Relaxed structures from a DFT study of N on O's site in HfZrO4 (Pc)

They can include metastable forms and reference structures, such as a clean host or a free molecule. Learned potentials proposed many of the starting structures, and made any amorphous part.

A periodic cell (Hf24NO95Zr24, charge +5), relaxed in HSE06:
144
Lattice="-5.2731 -10.1022 5.0861 -5.25 5.0511 -10.1482 5.2808 -5.0511 -10.1641" pbc="T T T"
Zr -0.098 -1.167 -17.744
O -1.346 -4.858 -16.542
O -1.381 0.2 -16.489
O -0.716 -2.189 -15.96
Hf 0.187 -3.875 -15.263
Hf -2.399 -6.202 -15.241
Hf -2.427 -1.204 -15.239
Hf -5.028 -8.774 -15.082
O -3.815 -5.257 -13.961
O -1.187 -4.845 -13.968
O -1.202 0.164 -13.954
O -1.865 -7.244 -13.451
O -4.499 -2.907 -13.508
O 0.696 -2.893 -13.451
O -1.952 -2.149 -13.419
O -4.518 -7.886 -13.326
Zr -5.406 -6.176 -12.663
Zr -0.168 -6.207 -12.68
Zr -2.759 -3.893 -12.716
Zr 2.425 -3.843 -12.695
Zr -0.146 -1.216 -12.687
Zr -2.659 1.123 -12.652
Zr -2.732 -8.896 -12.626
Zr -5.202 -1.455 -12.382
O -4.038 -10.283 -11.381
O -1.423 -9.956 -11.381
O -3.999 -5.206 -11.391
O 1.237 -5.249 -11.433
O -1.404 -4.856 -11.383
O 3.86 -4.763 -11.381
O -3.987 -0.094 -11.414
O -1.392 0.161 -11.4
O -3.534 -2.69 -11.061
O -3.407 2.316 -11.023
O -0.735 -7.26 -10.894
O -5.977 -7.199 -10.858
O 1.884 -2.845 -10.88
O -0.759 -2.229 -10.869
O -3.347 -7.913 -10.835
O -6.025 -2.223 -10.733
Hf -5.067 1.248 -10.17
Hf -2.483 -11.308 -10.141
Hf -5.095 -8.912 -10.146
Hf 0.072 -8.929 -10.064
Hf -2.453 -6.237 -10.13
Hf 2.814 -6.21 -10.111
Hf -5.057 -3.945 -10.076
Hf 0.183 -3.894 -10.126
Hf -2.432 -1.202 -10.117
O -6.469 0.194 -8.986
O -3.86 -10.317 -8.872
O -1.236 -9.966 -8.857
O -3.819 -5.229 -8.855
O 1.459 -5.214 -8.928
O 4.111 -4.884 -8.89
O -3.838 -0.153 -8.912
O -1.185 0.167 -8.886
O -6.465 -4.888 -8.846
O -1.196 -4.89 -8.805
O -1.92 -12.327 -8.354
O -7.286 -7.263 -8.364
O -1.927 -7.283 -8.363
O 3.364 -7.236 -8.372
O -4.518 2.23 -8.425
O 0.694 -7.954 -8.322
O -4.592 -7.937 -8.326
O -4.507 -2.869 -8.345
O 0.716 -2.911 -8.28
O -1.918 -2.196 -8.338
O -7.207 -2.144 -8.326
Zr 2.573 -3.877 -7.692
Zr -5.416 -1.178 -7.658
Zr -0.151 -11.309 -7.588
Zr -2.814 -8.976 -7.631
Zr 2.489 -8.921 -7.627
Zr -5.428 -6.266 -7.568
Zr -0.185 -6.324 -7.615
Zr -2.773 -3.878 -7.553
Zr -0.116 -1.187 -7.61
Zr -2.787 1.188 -7.645
Zr -8 -3.816 -7.55
O 1.313 -5.328 -6.466
O 1.249 -10.292 -6.356
O -4.014 -0.192 -6.385
O -1.389 0.2 -6.368
O -4.061 -10.305 -6.322
O -1.421 -9.93 -6.345
O -4.045 -5.25 -6.31
O -6.666 -4.871 -6.297
O -9.265 -5.083 -6.201
O -1.388 -4.895 -6.149
O 1.945 -2.842 -5.855
O -0.707 -12.248 -5.768
O -3.377 -7.952 -5.833
O 1.922 -7.924 -5.826
O -6.015 -7.289 -5.818
O -0.747 -7.283 -5.829
O -8.6 -2.794 -5.77
O -3.315 -2.848 -5.778
O -5.952 -2.2 -5.838
O -0.705 -2.191 -5.792
O -3.382 2.182 -5.848
Hf 0.343 -3.943 -5.417
Hf -2.507 -1.083 -5.222
Hf -2.462 -11.264 -5.072
Hf -5.093 -8.957 -5.064
Hf 0.189 -8.961 -5.116
Hf -2.51 -6.382 -5.075
Hf -5.056 -3.856 -5.051
Hf -7.694 -6.202 -5.031
O 1.296 -5.051 -3.883
O -3.828 -10.275 -3.776
O -1.219 -9.872 -3.796
O -3.701 -5.194 -3.782
O -6.375 -4.895 -3.767
O -3.819 -0.213 -3.84
O -1.251 0.075 -3.804
O -9.033 -5.188 -3.737
N -0.733 -3.199 -3.557
O -1.881 -12.283 -3.302
O -4.463 -7.863 -3.336
O -7.155 -7.264 -3.297
O -1.795 -7.09 -3.254
O -4.479 -2.809 -3.251
O -1.691 -2.454 -3.263
O 0.367 -2.761 -3.2
Zr -2.77 -8.885 -2.532
Zr -5.462 -6.307 -2.502
Zr -3.063 -3.957 -2.285
Zr -0.103 -0.792 -2.304
O -1.375 -4.891 -1.5
O -4.016 -10.264 -1.237
O -1.387 -9.866 -1.245
O -4.132 -5.254 -1.187
O -0.775 -2.152 -0.823
O -3.39 -7.884 -0.73
O -6.022 -7.292 -0.731
O -3.418 -2.871 -0.619
Hf -2.437 -11.241 0.007
Hf -5.091 -8.935 0.029
Hf -2.495 -6.228 0.036
O -3.842 -10.305 1.347
O -3.868 -5.252 1.286
O -4.593 -7.987 1.856

A periodic cell (Hf24NO95Zr24, charge +3), relaxed in HSE06:
144
Lattice="-5.2731 -10.1022 5.0861 -5.25 5.0511 -10.1482 5.2808 -5.0511 -10.1641" pbc="T T T"
Zr -0.119 -1.173 -17.737
O -1.368 -4.866 -16.496
O -1.397 0.198 -16.49
O -0.721 -2.188 -15.959
Hf -2.406 -6.229 -15.231
Hf 0.188 -3.868 -15.244
Hf -2.465 -1.174 -15.228
O -3.807 -5.27 -13.961
O -1.174 -4.866 -13.952
O -1.222 0.174 -13.961
O -4.503 -2.941 -13.487
O -4.535 -7.907 -13.37
O -1.882 -7.246 -13.431
O 0.705 -2.881 -13.44
O -1.943 -2.171 -13.433
Zr -5.401 -6.205 -12.673
Zr -0.139 -6.231 -12.675
Zr -2.748 -3.907 -12.714
Zr 2.454 -3.845 -12.696
Zr -0.163 -1.202 -12.699
Zr -2.751 1.135 -12.66
Zr -2.748 -8.899 -12.645
Zr -5.201 -1.477 -12.364
O -4.039 -10.275 -11.397
O -1.408 -9.928 -11.395
O -3.997 -5.224 -11.391
O 1.233 -5.235 -11.419
O -1.408 -4.849 -11.367
O 3.867 -4.846 -11.422
O -4.007 -0.117 -11.38
O -1.417 0.176 -11.423
O -3.525 -2.695 -11.064
O -5.979 -7.215 -10.858
O -0.722 -7.246 -10.875
O 1.902 -2.852 -10.885
O -0.753 -2.214 -10.889
O -3.395 2.269 -10.945
O -3.347 -7.91 -10.846
O -6.031 -2.29 -10.731
Hf -2.466 -11.285 -10.149
Hf -5.099 -8.916 -10.143
Hf 0.132 -8.926 -10.108
Hf -2.438 -6.243 -10.119
Hf 2.817 -6.199 -10.121
Hf -5.051 -3.964 -10.076
Hf 0.181 -3.881 -10.131
Hf -2.439 -1.183 -10.13
Hf -5.093 1.217 -10.149
O -3.856 -10.3 -8.884
O -1.217 -9.94 -8.873
O 1.456 -5.211 -8.903
O -6.462 -4.902 -8.852
O 4.1 -4.879 -8.893
O -3.827 -0.161 -8.887
O -6.457 0.185 -8.889
O -1.181 0.184 -8.905
O -3.806 -5.233 -8.845
O -1.177 -4.882 -8.799
O -1.924 -12.298 -8.356
O 3.363 -7.234 -8.369
O -4.507 -2.874 -8.353
O -1.912 -2.2 -8.38
O -4.534 2.23 -8.401
O -4.597 -7.93 -8.332
O 0.703 -7.933 -8.329
O -7.313 -7.256 -8.345
O -1.929 -7.26 -8.339
O 0.734 -2.86 -8.342
O -7.19 -2.171 -8.291
Zr 2.528 -3.868 -7.656
Zr -0.152 -11.299 -7.605
Zr -2.801 -8.958 -7.635
Zr 2.495 -8.918 -7.612
Zr -5.432 -6.258 -7.557
Zr -0.155 -6.29 -7.583
Zr -2.764 -3.866 -7.552
Zr -8.024 -3.848 -7.558
Zr -5.403 -1.192 -7.612
Zr -0.121 -1.163 -7.642
Zr -2.791 1.21 -7.636
O 1.261 -5.255 -6.4
O -4.026 -0.166 -6.359
O -1.387 0.235 -6.375
O -4.065 -10.301 -6.334
O 1.24 -10.299 -6.349
O -1.424 -9.936 -6.346
O -9.315 -5.168 -6.273
O -4.053 -5.249 -6.297
O -6.684 -4.878 -6.302
O -1.403 -4.884 -6.147
O -0.715 -2.148 -5.891
O -0.716 -12.283 -5.793
O -3.37 -7.936 -5.845
O 1.908 -7.907 -5.826
O -6.007 -7.28 -5.816
O -0.742 -7.284 -5.817
O -8.604 -2.837 -5.775
O -3.336 -2.814 -5.831
O 1.924 -2.822 -5.837
O -5.948 -2.2 -5.791
O -3.374 2.205 -5.833
Hf 0.258 -3.831 -5.268
Hf -2.46 -1.095 -5.192
Hf -2.459 -11.275 -5.072
Hf 0.188 -8.96 -5.112
Hf -5.087 -8.942 -5.08
Hf -2.5 -6.353 -5.07
Hf 0.208 -13.898 -4.999
Hf -7.694 -6.222 -5.032
Hf -5.015 -3.842 -5.01
O -3.815 -10.239 -3.799
O -1.205 -9.888 -3.804
O -9.037 -5.194 -3.769
O 1.312 -5.16 -3.835
O -3.592 -5.111 -3.777
O -6.351 -4.903 -3.775
O -3.799 -0.2 -3.82
O -1.222 0.156 -3.815
N -0.959 -3.438 -3.505
O -1.814 -2.312 -3.456
O -4.443 -7.819 -3.364
O -1.899 -12.276 -3.285
O -7.144 -7.246 -3.271
O -1.775 -7.088 -3.25
O 0.349 -2.908 -3.236
O -4.501 -2.828 -3.217
Zr -2.758 -8.875 -2.538
Zr -5.399 -6.249 -2.486
Zr -0.132 -0.966 -2.433
Zr -2.807 -3.851 -2.309
O -4.016 -10.247 -1.267
O -1.391 -9.89 -1.256
O -1.388 -5.005 -1.282
O -4.066 -5.208 -1.218
O -0.827 -2.238 -0.851
O -3.385 -7.872 -0.763
O -5.997 -7.247 -0.725
O -3.395 -2.844 -0.631
Hf -2.448 -11.247 -0.002
Hf -5.086 -8.915 0.01
Hf -2.489 -6.234 0.054
O -3.853 -10.297 1.303
O -3.857 -5.232 1.29
O -4.564 -7.936 1.812

A periodic cell (Hf24NO95Zr24, charge +2, net moment 1 μB), relaxed in HSE06:
144
Lattice="-5.2731 -10.1022 5.0861 -5.25 5.0511 -10.1482 5.2808 -5.0511 -10.1641" pbc="T T T"
Zr -0.151 -1.152 -17.745
O -1.406 -4.86 -16.464
O -1.403 0.185 -16.481
O -0.739 -2.197 -15.95
Hf -2.45 -6.217 -15.21
Hf 0.191 -3.869 -15.224
Hf -2.468 -1.188 -15.226
O -3.838 -5.007 -13.96
O -1.197 0.161 -13.951
O -1.151 -4.893 -13.937
O -3.822 -0.193 -13.89
O -4.523 -7.859 -13.46
O -1.935 -7.199 -13.402
O 0.684 -2.87 -13.417
O -2.031 -2.212 -13.436
Zr -2.766 -8.908 -12.677
Zr -0.112 -6.264 -12.678
Zr -5.408 -6.235 -12.682
Zr 2.486 -3.875 -12.692
Zr -0.161 -1.189 -12.682
Zr -2.748 1.229 -12.657
Zr -2.644 -3.935 -12.612
O -4.042 -10.278 -11.409
O -1.399 -9.932 -11.428
O -4.015 -5.215 -11.419
O 1.227 -5.239 -11.406
O -1.376 -4.896 -11.387
O 3.859 -4.866 -11.426
O -1.404 0.179 -11.402
O -3.998 -0.06 -11.304
O -3.426 -2.765 -11.025
O -3.361 -7.916 -10.882
O -0.722 -7.265 -10.887
O -5.975 -7.241 -10.887
O 1.901 -2.872 -10.887
O -0.76 -2.233 -10.907
O -3.334 2.254 -10.859
O -5.974 -2.132 -10.841
Hf -2.448 -11.276 -10.153
Hf 0.19 -8.932 -10.152
Hf 2.817 -6.219 -10.153
Hf -5.083 -3.85 -10.152
Hf -5.093 -8.936 -10.14
Hf -2.454 -6.264 -10.134
Hf 0.196 -3.881 -10.135
Hf -2.446 -1.154 -10.134
Hf -5.068 1.28 -10.036
O -3.833 -10.283 -8.886
O -1.193 -9.935 -8.901
O -3.826 -5.206 -8.897
O 1.449 -5.233 -8.872
O -6.451 -4.865 -8.887
O -1.194 -4.879 -8.884
O 4.079 -4.86 -8.884
O -1.176 0.186 -8.877
O -3.801 -0.153 -8.833
O -6.446 0.187 -8.846
O -1.927 -12.299 -8.362
O -4.558 -7.914 -8.357
O 0.711 -7.928 -8.35
O -1.932 -7.239 -8.368
O 3.354 -7.244 -8.358
O -4.535 -2.844 -8.374
O -1.916 -2.19 -8.38
O -7.176 -7.222 -8.347
O 0.705 -2.885 -8.34
O -7.183 -2.182 -8.329
O -4.523 2.221 -8.291
Zr -0.157 -11.321 -7.647
Zr -2.8 -8.918 -7.628
Zr 2.484 -8.915 -7.602
Zr -5.41 -6.228 -7.616
Zr -0.143 -6.239 -7.624
Zr -8.042 -3.868 -7.594
Zr -2.782 -3.857 -7.626
Zr 2.48 -3.867 -7.596
Zr -5.409 -1.173 -7.586
Zr -0.175 -1.214 -7.616
Zr -2.757 1.194 -7.572
O 1.231 -10.347 -6.366
O -1.432 -9.956 -6.38
O -4.063 -10.286 -6.339
O -9.301 -5.215 -6.33
O -4.016 -5.241 -6.348
O 1.206 -5.238 -6.308
O -6.649 -4.86 -6.336
O -1.41 -4.855 -6.345
O -4.043 -0.179 -6.31
O -1.399 0.166 -6.33
O -0.789 -7.272 -5.902
O -0.732 -12.31 -5.826
O -3.348 -7.907 -5.812
O 1.831 -7.906 -5.788
O -5.975 -7.245 -5.817
O -8.608 -2.854 -5.791
O -3.359 -2.855 -5.816
O 1.91 -2.864 -5.773
O -5.997 -2.185 -5.779
O -0.725 -2.209 -5.805
O -3.355 2.194 -5.779
Hf 0.08 -9.006 -5.233
Hf -2.47 -6.179 -5.168
Hf 0.186 -13.972 -5.078
Hf -2.466 -11.319 -5.081
Hf -5.08 -8.916 -5.074
Hf -5.087 -3.866 -5.083
Hf 0.179 -3.868 -5.053
Hf -2.456 -1.179 -5.061
Hf -7.696 -6.198 -5.049
O -1.237 -9.998 -3.851
O -3.87 -10.334 -3.809
O -3.797 -5.269 -3.809
O -9.084 -5.206 -3.787
O -6.439 -4.861 -3.796
O -1.23 -4.9 -3.794
O -3.821 -0.183 -3.788
O -1.19 0.174 -3.806
N -0.232 -7.74 -3.46
O -1.941 -12.298 -3.257
O -4.421 -7.89 -3.295
O -1.561 -7.438 -3.321
O -7.14 -7.246 -3.273
O -4.563 -2.888 -3.284
O -1.923 -2.187 -3.267
O 0.694 -2.894 -3.236
Zr -2.86 -9.06 -2.507
Zr -5.409 -6.235 -2.523
Zr -2.813 -3.849 -2.533
Zr -0.152 -1.175 -2.523
Zr -0.112 -5.959 -2.339
O -4.036 -10.307 -1.267
O -1.398 -9.901 -1.267
O -4.047 -5.234 -1.257
O -1.44 -4.809 -1.214
O -3.347 -7.916 -0.763
O -5.989 -7.263 -0.734
O -3.374 -2.836 -0.741
O -0.719 -2.16 -0.7
Hf -2.445 -11.286 0.016
Hf -5.095 -8.932 0.016
Hf -2.473 -6.241 0.04
O -3.834 -10.29 1.268
O -3.835 -5.22 1.275
O -4.552 -7.924 1.78

A periodic cell (Hf24NO95Zr24, charge +1), relaxed in HSE06:
144
Lattice="-5.2731 -10.1022 5.0861 -5.25 5.0511 -10.1482 5.2808 -5.0511 -10.1641" pbc="T T T"
Zr -0.139 -1.143 -17.842
O -1.337 -4.976 -16.537
O -1.364 0.158 -16.492
N -2.567 -2.75 -16.055
O -1.074 -2.438 -16.008
Hf -2.426 -6.216 -15.232
Hf 0.217 -3.98 -15.219
Hf -2.488 -0.973 -15.103
O -3.828 -5.236 -13.958
O -1.195 -4.873 -13.958
O -3.85 -0.093 -13.882
O -1.149 0.223 -13.938
O 0.705 -2.863 -13.465
O -4.492 -2.822 -13.503
O -4.542 -7.93 -13.416
O -1.916 -7.237 -13.427
O -1.917 -2.099 -13.325
Zr -2.767 -8.915 -12.677
Zr -5.397 -6.262 -12.653
Zr -0.148 -6.255 -12.671
Zr 2.482 -3.854 -12.702
Zr -2.764 -3.836 -12.698
Zr -0.135 -1.187 -12.659
Zr -2.771 1.25 -12.617
O -4.063 -10.31 -11.405
O -1.416 -9.922 -11.401
O -4.029 -5.223 -11.417
O 1.227 -5.225 -11.423
O -1.402 -4.862 -11.413
O 3.867 -4.836 -11.432
O -4.05 -0.159 -11.378
O -1.402 0.196 -11.396
O -3.335 -7.905 -10.882
O -5.972 -7.248 -10.864
O -0.704 -7.249 -10.876
O -3.352 -2.842 -10.896
O 1.918 -2.849 -10.906
O -5.981 -2.214 -10.897
O -3.347 2.219 -10.852
O -0.694 -2.183 -10.847
Hf 2.826 -6.219 -10.189
Hf -2.457 -11.281 -10.139
Hf -5.051 -8.914 -10.138
Hf 0.2 -8.928 -10.137
Hf -2.431 -6.22 -10.143
Hf -5.07 -3.882 -10.147
Hf 0.187 -3.875 -10.144
Hf -2.447 -1.172 -10.145
Hf -5.091 1.202 -10.138
O -3.811 -10.27 -8.875
O -1.178 -9.921 -8.871
O -3.805 -5.236 -8.886
O 1.464 -5.229 -8.876
O -6.445 -4.873 -8.88
O -1.174 -4.876 -8.882
O 4.081 -4.851 -8.909
O -3.812 -0.165 -8.868
O -6.432 0.151 -8.899
O -1.185 0.189 -8.882
O 3.439 -7.252 -8.496
O -4.533 -2.894 -8.352
O -7.168 -2.196 -8.362
O -1.918 -12.277 -8.343
O -4.527 -7.903 -8.342
O 0.785 -7.915 -8.34
O -7.182 -7.21 -8.323
O -1.88 -7.238 -8.339
O 0.726 -2.865 -8.347
O -1.918 -2.181 -8.344
O -4.553 2.194 -8.336
Zr 2.591 -8.935 -7.702
Zr -0.129 -11.266 -7.602
Zr -2.772 -8.91 -7.602
Zr -5.4 -6.224 -7.604
Zr -0.11 -6.244 -7.613
Zr -8.04 -3.858 -7.604
Zr -2.763 -3.879 -7.603
Zr 2.484 -3.856 -7.601
Zr -5.39 -1.22 -7.607
Zr -0.152 -1.174 -7.623
Zr -2.784 1.194 -7.609
O -4.042 -10.27 -6.32
O 1.235 -10.14 -6.341
O -1.425 -9.926 -6.317
O -9.298 -5.209 -6.324
O -4.028 -5.242 -6.335
O 1.218 -5.21 -6.295
O -6.667 -4.86 -6.328
O -1.396 -4.893 -6.33
O -4.008 -0.216 -6.329
O -1.415 0.196 -6.336
O -0.705 -12.261 -5.787
O -3.312 -7.904 -5.789
O -0.573 -7.271 -5.802
O -5.98 -7.243 -5.8
O -3.337 -2.873 -5.8
O 1.93 -2.864 -5.788
O -8.632 -2.806 -5.82
O -5.974 -2.226 -5.788
O -0.717 -2.185 -5.818
O -3.481 2.236 -5.813
Hf 0.184 -13.95 -5.091
Hf -2.474 -11.291 -5.067
Hf -5.08 -8.914 -5.059
Hf -7.701 -6.206 -5.059
Hf -2.427 -6.228 -5.061
Hf -5.071 -3.886 -5.067
Hf 0.161 -3.838 -5.052
Hf -2.442 -1.189 -5.081
Hf 0.105 -9.003 -5.004
O -3.827 -10.275 -3.795
O -1.204 -9.942 -3.789
O -9.105 -5.228 -3.797
O -3.808 -5.243 -3.808
O -6.459 -4.874 -3.793
O -1.19 -4.876 -3.797
O -3.846 -0.191 -3.808
O -1.214 0.187 -3.815
O -1.927 -12.289 -3.264
O -4.557 -7.912 -3.262
O -1.892 -7.261 -3.288
O -7.196 -7.228 -3.263
O -4.562 -2.877 -3.261
O 0.713 -2.814 -3.276
O -1.925 -2.183 -3.285
Zr -2.803 -8.914 -2.513
Zr -5.428 -6.237 -2.515
Zr -0.155 -6.227 -2.512
Zr -2.79 -3.86 -2.531
Zr -0.157 -1.154 -2.539
O -1.423 -9.926 -1.258
O -4.064 -5.227 -1.257
O -1.429 -4.876 -1.26
O -4.058 -10.286 -1.25
O -0.719 -2.183 -0.778
O -3.382 -7.9 -0.736
O -6.037 -7.263 -0.727
O -3.36 -2.853 -0.734
Hf -2.463 -11.27 0.017
Hf -5.105 -8.923 0.014
Hf -2.463 -6.242 -0.004
O -3.833 -10.255 1.27
O -3.84 -5.265 1.263
O -4.576 -7.91 1.815

A periodic cell (Hf24NO95Zr24, charge +2, net moment 1 μB), relaxed in HSE06:
144
Lattice="-5.2731 -10.1022 5.0861 -5.25 5.0511 -10.1482 5.2808 -5.0511 -10.1641" pbc="T T T"
Zr -0.092 -1.103 -17.881
O -1.354 -4.948 -16.548
O -1.344 0.172 -16.509
O -2.451 -2.742 -16.026
N -1.147 -2.43 -15.844
Hf -2.426 -6.214 -15.226
Hf 0.268 -4.033 -15.218
Hf -2.465 -0.878 -15.089
O -3.841 -5.227 -13.967
O -1.196 -4.871 -13.967
O -3.845 -0.068 -13.861
O -1.165 0.253 -13.944
O -4.467 -2.8 -13.573
O 0.71 -2.877 -13.465
O -4.542 -7.936 -13.42
O -1.918 -7.234 -13.434
O -1.937 -2.096 -13.354
Zr -2.755 -8.913 -12.68
Zr -5.403 -6.273 -12.651
Zr -0.147 -6.258 -12.67
Zr 2.487 -3.863 -12.695
Zr -2.771 -3.841 -12.689
Zr -0.142 -1.204 -12.667
Zr -2.775 1.275 -12.595
O -4.05 -10.315 -11.416
O -1.413 -9.922 -11.397
O -4.033 -5.223 -11.424
O 1.229 -5.238 -11.417
O -1.405 -4.868 -11.418
O 3.863 -4.84 -11.427
O -4.052 -0.16 -11.374
O -1.409 0.188 -11.402
O -3.335 -7.903 -10.894
O -0.704 -7.252 -10.877
O -5.973 -7.246 -10.861
O 1.913 -2.861 -10.904
O -3.368 -2.838 -10.917
O -5.985 -2.221 -10.913
O -0.708 -2.195 -10.866
O -3.358 2.227 -10.842
Hf 2.819 -6.226 -10.171
Hf -5.08 -3.89 -10.15
Hf -2.457 -1.172 -10.15
Hf -2.45 -11.291 -10.138
Hf -5.035 -8.905 -10.146
Hf 0.191 -8.93 -10.142
Hf -2.436 -6.219 -10.146
Hf 0.18 -3.881 -10.148
Hf -5.089 1.197 -10.139
O -3.819 -10.275 -8.884
O -1.173 -9.929 -8.866
O -3.811 -5.234 -8.891
O 1.452 -5.232 -8.873
O -6.452 -4.872 -8.883
O -1.186 -4.878 -8.888
O 4.079 -4.85 -8.924
O -3.827 -0.163 -8.869
O -6.453 0.155 -8.912
O -1.199 0.189 -8.888
O -4.527 -7.901 -8.351
O -1.881 -7.248 -8.355
O 3.414 -7.24 -8.404
O -4.536 -2.892 -8.356
O -7.166 -2.193 -8.374
O -1.923 -2.185 -8.352
O -1.913 -12.28 -8.337
O 0.8 -7.922 -8.323
O -7.19 -7.197 -8.317
O 0.72 -2.871 -8.348
O -4.566 2.194 -8.324
Zr 2.579 -8.99 -7.758
Zr -0.136 -11.274 -7.595
Zr -2.783 -8.915 -7.605
Zr -5.402 -6.22 -7.609
Zr -0.133 -6.248 -7.623
Zr -8.044 -3.857 -7.614
Zr -2.766 -3.881 -7.605
Zr 2.476 -3.857 -7.614
Zr -5.396 -1.228 -7.614
Zr -0.161 -1.175 -7.63
Zr -2.78 1.191 -7.614
O -4.056 -10.28 -6.328
O 1.243 -10.055 -6.343
O -1.448 -9.939 -6.315
O 1.239 -5.263 -6.287
O -9.294 -5.199 -6.326
O -4.028 -5.246 -6.338
O -1.387 -4.896 -6.337
O -6.662 -4.846 -6.33
O -3.99 -0.247 -6.337
O -1.411 0.189 -6.338
O -0.707 -12.252 -5.787
O -3.324 -7.91 -5.797
O -0.601 -7.283 -5.826
O -5.991 -7.248 -5.812
O -3.332 -2.887 -5.792
O 1.937 -2.897 -5.78
O -8.644 -2.778 -5.84
O -5.969 -2.207 -5.785
O -0.712 -2.195 -5.82
O -3.472 2.219 -5.808
Hf 0.182 -13.939 -5.102
Hf -2.497 -11.301 -5.067
Hf -5.089 -8.92 -5.068
Hf -7.69 -6.2 -5.067
Hf -2.433 -6.234 -5.066
Hf -5.068 -3.884 -5.066
Hf 0.159 -3.845 -5.05
Hf -2.427 -1.208 -5.079
Hf 0.037 -9.009 -4.996
O -3.846 -10.284 -3.801
O -1.233 -9.962 -3.776
O -9.103 -5.222 -3.808
O -3.809 -5.247 -3.808
O -6.46 -4.874 -3.793
O -1.188 -4.891 -3.803
O -3.834 -0.218 -3.797
O -1.214 0.18 -3.812
O -1.932 -12.302 -3.266
O -4.561 -7.916 -3.27
O -1.881 -7.283 -3.303
O -7.202 -7.227 -3.268
O 0.704 -2.808 -3.273
O -1.92 -2.194 -3.276
O -4.566 -2.885 -3.25
Zr -2.815 -8.926 -2.517
Zr -5.428 -6.244 -2.516
Zr -0.148 -6.232 -2.52
Zr -2.792 -3.868 -2.529
Zr -0.16 -1.154 -2.528
O -4.058 -10.303 -1.252
O -1.427 -9.93 -1.257
O -4.066 -5.234 -1.256
O -1.425 -4.882 -1.27
O -3.389 -7.91 -0.746
O -6.039 -7.27 -0.731
O -3.35 -2.871 -0.707
O -0.723 -2.174 -0.739
Hf -2.471 -11.275 0.016
Hf -5.109 -8.934 0.011
Hf -2.462 -6.26 -0.03
O -3.838 -10.254 1.268
O -3.832 -5.273 1.256
O -4.578 -7.906 1.808
